{"compound": "gas-phase dissociative ionization e⁻ + Ta(NMe2)2 → Ta(NMe2) + NMe2⁺ (rearranged) + 2 e⁻", "method": "r2SCAN-D4//ωB97X-D3(BJ)", "remark": "not checked against measurements", "thermochemical reaction threshold ΔE(0 K) [eV]": 9.68}
{"compound": "(0001)-oriented α-Al2O3 with a hydroxylated surface (15.3 bridging OH sites/nm²)", "system": "band of the twist of CH2 bonded to two C (the lower in wavenumber of 2 such; one mode per cell) at the reacting site after the step Ru(chd)(CO)3 → Ru(chd)(CO)2* + CO (chd = 1,3-cyclohexadiene), 1.4 nm² cell", "method": "r2SCAN+rVV10", "remark": "not checked against measurements; the product may have lower forms", "surface-normal component of the infrared intensity per cell [km/mol]": 3.1}
{"compound": "beta-Si3N4", "space_group": "P63/m, #176", "system": "vanadium-for-silicon substitution, charge 0, spin 1/2, about Cs symmetry, nucleus: N with 2 Si at 1.72 Å and 1 V at 1.87 Å, 1.87 Å from the atom with the most spin", "method": "r2SCAN on HSE06 geometries", "e²Qq/h (¹⁴N) [MHz]": -1.58, "integrated spin magnetization in the atom's Voronoi volume [electrons]": 0.026}
{"compound": "chlorine-covered α-cristobalite SiO2(101) at 4.9 Cl atoms/nm²", "system": "etch step (*O)2SiCl2 + HCl(g) → (*O)SiCl3 + *OH (HCl breaking the Si-O back bond; once the site has reacted with 1 HCl), 1.63 nm² cell", "method": "HSE06-D3(BJ)//r2SCAN+rVV10 with a ωB97M-V cluster correction", "remark": "r2SCAN+rVV10 missed its lab check on barriers", "E_act (adsorbed reactants → TS) [eV]": 1.70, "energy of the transition state with respect to the infinitely separated reactants [eV]": 1.56, "reverse barrier height [eV]": 0.59, "overall activation energy (maximum energy increase from any state to any subsequent state) [eV]": 1.70}
{"compound": "ZrSiO4", "space_group": "I41/amd", "system": "Be on Si's site", "method": "HSE", "remark": "a charge may not be stable", "maximum stable charge state [e]": 2}
{"compound": "β-Ga2O3", "space_group": "C2/m", "system": "Tc on Ga's site, charge +3, spin 1/2, on the Ga site with 4 O at a mean 1.84 Å, about Cs symmetry", "method": "HSE", "total spin population on the Ga atoms [electrons]": 0.03, "total spin population on the O atoms [electrons]": 0.28, "total spin population on the Tc atoms [electrons]": 0.69}
{"compound": "dissociation of adsorbed N2H4 into 2 adsorbed NH2 on Mo(321) at a Cp precoverage of 2.4 nm⁻²", "system": "1.67 nm² cell", "method": "harmonic transition-state theory on RPBE//rev-vdW-DF2", "remark": "the layer has a lower arrangement that the search missed; any barrier to entering the layer is left out", "log10 of the probability of reaction per impinging gas molecule at 300 °C, provided the layer does not block it": -2.9}
{"compound": "adsorbed Al(N(CH3)2)2Cp on the aluminum-terminated (100) face of NiAl", "method": "detailed balance with unit sticking on optB88-vdW//rev-vdW-DF2", "remark": "the same calculation in rev-vdW-DF2 missed its lab check on binding energies; an adsorbate's ring lies on the surface, and has nearly left its metal", "common logarithm of the desorption rate coefficient k_des in s⁻¹ at 200 °C": -23.8, "common logarithm of the desorption rate coefficient k_des in s⁻¹ at 300 °C": -15.6, "common logarithm of the desorption rate coefficient k_des in s⁻¹ at 400 °C": -9.9}
{"compound": "reaction ZrCp2Cl2(g) + Si2H6(g) → ZrSi2(s) + 2 CpH(g) + H2(g) + 2 HCl(g)", "method": "RPBE//rev-vdW-DF2", "remark": "this method missed its lab check, putting depositions too far uphill", "electronic reaction energy ΔE_r [eV]": 2.71, "Δ_rG at 200 °C, p_i = 1 bar for every gas [eV]": 0.83, "Δ_rG at 300 °C, p_i = 1 bar for every gas [eV]": 0.45, "Δ_rG at 400 °C, p_i = 1 bar for every gas [eV]": 0.08}
{"compound": "Rh(CH2CHCH2)(CO)2 adsorbed on silicon-terminated RhSi(011) with the MnP structure (lattice axes b < a < c) and a precoverage of 12.6 H per nm²", "system": "1.58 nm² cell", "method": "rev-vdW-DF2", "remark": "the layer rearranges into a higher form than its reference, and a lower one may exist", "total net Bader charge summed over the adsorbate atoms [e]": -0.90, "change in surface work function after adsorption [eV]": -0.16, "maximum harmonic vibrational wavenumber of the adsorbate [cm^-1]": 3149}
{"compound": "Si_P-doped InAlP2 (P-4m2) at 3.12% site fraction, 6.8×10²⁰ Si/cm³", "system": "ordered alloy, periodic array of neutral dopants, at the undoped r2SCAN lattice, no spin-orbit coupling", "method": "TASK on r2SCAN geometries", "remark": "not checked against measurements; its carriers are neither clearly free nor bound", "undoped-host energy of the Γ–Z conduction valley 0.21 of the way from Γ toward Z, measured from the CBM [eV]": 0.108, "Δ(E_valley − E_CBM) on doping for the conduction valley at fraction 0.21 from Γ toward Z [eV]": 0.002, "undoped-host energy of the conduction-band valley at R measured from the conduction band minimum [eV]": 0.103, "shift on doping of the R conduction valley relative to the conduction band minimum [eV]": 0.011}
{"compound": "AlAs (F-43m) at 6.25% Ge occupancy of the As site (1.4×10²¹ Ge atoms per cm³)", "system": "periodic array of neutral dopants, at the undoped r2SCAN lattice, no spin-orbit coupling", "method": "r²SCAN", "remark": "not checked against measurements", "valence band maximum minus Fermi energy for the pristine crystal with an equal number of holes in the rigid-band picture [eV]": 0.228, "rigid-band density of states at the Fermi level of the undoped host at the same hole concentration [per eV per cm³]": 9e+21}
{"compound": "one Cl atom on free-standing monolayer h-BN with a four-atom hole (one N and its three neighbours) whose 6 rim atoms are replaced by O", "method": "RPBE-D3(0) on r2SCAN+rVV10 geometries", "remark": "barely checked against measurements; a site away from the opening is lower", "E_ads at the preferred site (vs. isolated atom, > 0 if bound) [eV]": 0.32, "energy relative to ½ Cl2, at its deepest site [eV]": 0.98, "relative stability vs an adatom on the pristine sheet at the deepest site (negative = more stable) [eV]": 0.30}
{"compound": "hydrogen-passivated Si(100)-2×1 surface with a single H on every dimer atom", "system": "surface Si atom (bonded to H and 2 Si, and to N of the adsorbate; 0.1 Å above the adsorbate-free surface's top heavy atom) beside intact adsorbed NH2, coverage 0.85 per nm²", "method": "HSE06 ΔSCF on r2SCAN+rVV10 geometries", "remark": "its lab check passed, but had no case like this; at best metastable, as a reacted form is lower; a bond of the surface opens", "binding energy E_b of the silicon 2p3/2 level with respect to the vacuum level of the surface without adsorbates (calibrated to one measured line) [eV]": 104.61, "Si 2p3/2 binding energy shift relative to the substrate peak [eV]": 0.69}
{"compound": "BiSbTe3", "space_group": "P2/m, #10", "system": "Re_Bi, an ordered alloy", "method": "DD-RSH-CAM", "remark": "an unsure finite-size correction; spin-orbit coupling matters here, and is left out; less sure for a partly filled d or f shell; this method missed its lab check", "(+/0) charge transition level above the VBM [eV]": 0.36, "(+/0) charge transition level below the CBM [eV]": 0.11}
{"compound": "amorphous phase of In-Ga-Zn-O with 10:1:1 cation stoichiometry", "system": "In atom (bonded to 6 O; 2.63 Å from the defect) at interstitial H (charge -1; as a hydroxyl; nearest metals In at 2.6 Å, In at 2.6 Å, In at 2.7 Å, In at 2.8 Å and In at 3.1 Å)", "method": "r²SCAN", "remark": "such values missed their lab check, which had only other elements; a learned potential made the glass; it may ionize in a larger cell; metals trap two of the electrons, and in HSE06 such forms are almost never as stable as charge +1; the sign means little, as η is near 1", "C_Q(¹¹⁵In) [MHz]": 119, "EFG asymmetry parameter η": 0.97}
{"compound": "rhombohedral AlLaO3", "system": "Va_Al, net spin 1 μB at charge -2 and 0 μB at charge -3", "method": "r²SCAN", "remark": "one charge is never the lowest (negative U); from an extrapolated curve; such values missed their lab check", "E_rel (q = -2, from the q = -3 geometry) [eV]": 0.39, "Huang–Rhys factor for lattice relaxation after the charge-state change -3 → -2, evaluated in charge state -2": 7.0}
{"compound": "Al3Ni2", "space_group": "P-3m1, #164", "system": "indium diffusing by the vacancy mechanism, on Al's site, paired with a vacancy of Al, rich limits set by the pure elements or spontaneous vacancies, ignoring other compounds", "method": "r²SCAN", "remark": "this method missed its lab check; an upper bound; diffusion in real samples may be far faster", "diffusion activation energy at the equilibrium vacancy concentration under Ni-rich conditions [eV]": 2.87, "diffusion activation energy at the equilibrium vacancy concentration under Al-rich conditions [eV]": 3.93}
{"compound": "BN", "space_group": "F-43m", "system": "C on N's site next to a vacancy of B, charge 0, spin 1, about C3v symmetry, nucleus: N with 4 B at 1.56 to 1.58 Å, 2.47 Å from the atom with the most spin, mean of 3 alike", "method": "HSE", "isotropic ¹⁴N hfcc [MHz]": 2.89, "¹⁴N anisotropic hyperfine constant b (A∥ = a + 2b) [MHz]": 1.11, "e²Qq/h (¹⁴N) [MHz]": 0.23, "EFG asymmetry parameter η": 0.02, "integrated spin magnetization in the atom's Voronoi volume [electrons]": 0.033, "s-orbital spin population in the atom's PAW sphere [electrons]": 0.002}
{"compound": "polar orthorhombic (Pca21) ZrO2 with Si on 3.12% of the cation sites and Sn on 3.12% of the cation sites", "system": "stress-free, one quasi-random Zr30SiSnO64 cell", "method": "r2SCAN+rVV10", "Si effective coordination number": 4.9, "average bond length of Si [Å]": 1.783, "Zr effective coordination number": 6.5, "average bond length of Zr [Å]": 2.137, "Sn effective coordination number": 6.1, "average bond length of Sn [Å]": 2.085}
{"compound": "non-crystalline Al2O3 layer over a non-crystalline InGa3Zn2O8 underlayer", "system": "O atom (bonded to 1 Ga at 1.82 Å, 1 Zn at 1.98 Å and 1 In at 2.08 Å; 1.6 Å from the defect's centre; 3.0 Å into the amorphous InGa3Zn2O8 from the interface) at interstitial H (charge +1; 1.6 Å into the amorphous InGa3Zn2O8 from the interface) in a stack", "method": "r2SCAN ΔSCF on HSE06 geometries", "remark": "atoms' shifts narrowly missed their lab check; one small model of the interface", "O 1s core-level shift with respect to the mean binding energy in the interior of a-InGa3Zn2O8 without the defect [eV]": 0.39}
{"compound": "V_P near the Al2O3/InP(001) interface with In termination", "system": "4.9 Å into the InP from interface 2, the lower cation-terminated (001) face of InP against Al2O3, at a site bonded to 4 In", "method": "TASK", "remark": "one site in one model; one charge is only metastable; the same calculation in HSE06 missed its lab check", "E_t − E_v (+3/+1), InP [eV]": -0.09, "E_t − E_v (+2/+1), InP [eV]": -0.30}
{"compound": "Sb-doped MgZnO2 (Pmc2₁) with 3.12% of the Zn sites replaced by Sb (6.6×10²⁰ cm⁻³)", "system": "ordered alloy, periodic array of neutral dopants, at the undoped r2SCAN lattice, site symmetry m, no spin-orbit coupling", "method": "r²SCAN", "remark": "not checked against measurements; another form is close in energy, and other methods may prefer it", "doped-to-undoped band velocity ratio at the Fermi surface, corrected for supercell band folding": 0.90, "unfolded spectral weight at the Fermi wave vector k_F [%]": 85, "Sb-projected weight of the band at E_F [%]": 4.8, "wavefunction weight of the undoped band on the replaced atom at k_F [%]": 1.0}
{"compound": "diamond(111), with one F on each top C atom", "system": "etch step (*C)3CF + HF(g) → (*C)2CF2 + *CH (HF breaking the C-C back bond), 0.88 nm² cell", "method": "transition-state theory on RPBE//r2SCAN+rVV10", "remark": "r2SCAN+rVV10 missed its lab check on barriers", "log10 reaction rate (s⁻¹ per free site, from gas, 1 Torr, 25 °C)": -177.5, "log10 reaction rate (s⁻¹ per free site, from gas, 1 Torr, 250 °C)": -100.3, "log10 reaction rate (s⁻¹ per free site, from gas, 1 Torr, 600 °C)": -59.2}
{"compound": "NiSi", "space_group": "Pnma, #62", "system": "isolated [001] wire in vacuum, 1.51 nm in diameter,, 84 atoms per repeat, as Ni42Si42", "method": "PBEsol on rescaled r2SCAN geometries", "remark": "this method missed its lab check on elements' work functions; partly reconstructed from the ideal cut", "work function Φ [eV]": 4.65}
{"compound": "Al3Ru2", "space_group": "I4/mmm, #139", "system": "tantalum diffusing by the vacancy mechanism, on Al's site, paired with a vacancy of Al", "method": "optB86b-vdW on r2SCAN geometries", "remark": "the same calculation in r2SCAN missed its lab check; a lower, disordered structure isn't counted", "E_a for diffusion at constant c_v [eV]": 1.32}
{"compound": "a-InGaZnO4 (cooling rate 3 K/ps)", "system": "O atom (bonded to 2 In and 1 Zn; 3.79 Å from the defect) at an O vacancy (charge +2; the missing O was bonded to 1 Ga and 2 Zn; nearest metals Zn at 2.1 Å, Ga at 2.1 Å, Zn at 2.9 Å, In at 2.9 Å and Ga at 3.1 Å)", "method": "r²SCAN", "remark": "such values missed their lab check; a learned potential made the glass; includes a lasting rearrangement of the glass", "oxygen-17 quadrupolar coupling C_Q [MHz]": 4.55, "EFG asymmetry parameter η": 0.79}
{"compound": "bare Ru(10-10) following sulfur adsorption, 4.4 × 10¹⁴ cm⁻² S added", "system": "0.92 nm² cell", "method": "RPBE//r2SCAN+rVV10", "remark": "r2SCAN+rVV10 missed its lab check on level shifts; r2SCAN+rVV10's magnetism here may be an artefact", "Φ [eV]": 4.63, "change in work function from the unmodified surface [eV]": 0.06}
{"compound": "monoclinic HfO2(-111), OH-terminated with 2.3 terminal and 2.3 bridging groups per nm², where F substitutes for OH at 3.1 per nm²", "system": "recoil ejection of HfF2 from the surface, kick along the outward normal to the group HfF2 as a whole with ligands that it shared with its neighbours, which has 5 Hf-O and 1 F-Hf bonds to the surface and whose Hf lies 1.85 Å below the highest atom, 1.31 nm² cell at 0 K", "method": "r2SCAN molecular dynamics", "remark": "not checked against measurements", "estimated asymptotic outward kinetic energy of HfF2O for an initial recoil energy of 22.31 eV [eV]": 3.15, "estimated asymptotic outward kinetic energy of HfF2O for an initial recoil energy of 25.28 eV [eV]": 4.64}
{"compound": "Zn at the coincidence interface of Cu(111) with Ta-terminated rock-salt TaN(111)", "system": "substituting on the most open Cu site, one solute atom per 0.72 nm², matched at 13:9 surface cells, rotated by 13.9°, TaN strained by -2.3% and -2.3%", "method": "r²SCAN", "remark": "not checked against measurements; an idealized interface, with no sites tried inside the TaN; the partner has distorted", "energy of the segregated solute minus that of the solute on a substitutional site in bulk Cu [eV]": -0.06}
{"compound": "gaseous AlCl2(hmds)", "system": "name: (bis(trimethylsilyl)amido)dichloroaluminium", "method": "binary-encounter-Bethe (BEB) theory on Hartree-Fock orbitals with an ωB97M-V threshold", "remark": "not checked against measurements", "total electron-impact ionization cross section Q_ion(70 eV) [Å²]": 32.7, "total electron-impact ionization cross section Q_ion(100 eV) [Å²]": 31.6, "total electron-impact ionization cross section Q_ion(200 eV) [Å²]": 24.7, "total electron-impact ionization cross section Q_ion(500 eV) [Å²]": 14.3, "total electron-impact ionization cross section Q_ion(1000 eV) [Å²]": 8.58}
{"compound": "oxidation of the Si–Ge linkage in the SiGe model compound Si(GeH3)(OH)F–GeH3 with AcOOH in H2O", "system": "3 further explicit waters, etchant at 1 mol/L, multistep oxidation", "method": "r2SCAN-D4/SMD//B3LYP-D4", "remark": "this method missed its lab check", "Gibbs free energy of association of the separated reactants into the reactant complex at 25 °C [kJ mol⁻¹]": 16.6, "relative Gibbs energy of TS1 (Si-O bond forming and H transfer, 25 °C, separated reactants taken as zero) [kJ mol⁻¹]": 35.2, "ΔG(separated reactants → intermediate adduct) at 25 °C [kJ mol⁻¹]": 27.5, "Gibbs free energy change from the free reactants to the second transition state (Ge–O bond forms as the Si–Ge and O–O bonds break) at 25 °C [kJ mol⁻¹]": 19.1, "free energy of the product complex with respect to the isolated reactants at 25 °C [kJ mol⁻¹]": -449.1}